DFT results

* WMoSe₃Te (space group P3m1, No. 156): HSE06@PBE calculated minimum direct energy gap 1.529 eV
* cubic KCdF3 (space group Pm-3m): DFT (PBE) calculated bandgap 3.02 eV
* Al₅InGa₂Sb₂As₆ (space group Pm, No. 6): HSE06@PBE calculated minimum direct energy gap 1.300 eV
* Tl₆NbAsSe₈ (space group P4̄3m, No. 215), -2% biaxial strain in the (001) plane: PET-OMAD-S (machine-learned potential) cell volume per atom 28.2 Å³/atom